bare Mo(110) slab, reaction Ru(tmm)(CO)3 → C7H5O3Ru* + H* (by C-H scission; Ru(tmm)(CO)3 = tricarbonyl(trimethylenemethane)ruthenium) at a full inhibitor layer of pyridine (bound by pyridine → C5H4N* + ½ H2; 4.6 per nm²), 1.54 nm² cell by r2SCAN+rVV10 -> Bader charge of the reacting Mo atom at the transition state 0.44 e, Bader charge of the reacting C atom at the transition state -0.58 e, Bader charge of the reacting H atom at the transition state -0.21 e